crystal, space group, case, method, N(E) within ~0.2 eV of E_F [states/eV per atom]
V7Ta6(10-11) surface, R-3m, slab thickness = 4.3 Å, r2SCAN, 1.469